Computed values

BaZnF4 (barium zinc fluoride) (space group Cmc2_1, no. 36) | rev-vdW-DF2 | bulk elastic modulus 58 GPa